Computed values

| Compound | Space group | System | Method | Electronic DOS in a window of about ±0.4 eV centered on the Fermi energy [states/eV per atom] | Degree of spin polarisation around EF [%] | net spin magnetization integrated over the cell [μ_B] | Maximum local spin moment [μ_B] |
|---|---|---|---|---|---|---|---|
| FeLaO₃ | Imma, orthorhombic | neutral Fe antisite on the La site (Fe_La), calculated in a cell of 40 atoms | r2SCAN+rVV10 | 0.215 | -41.41 | 44.59 | 4.044 |